Calculated properties

tetragonal BaPd<sub>2</sub>Sb<sub>2</sub> (P4/nmm, #129) by r²SCAN → E<sub>f</sub> -0.87 eV per atom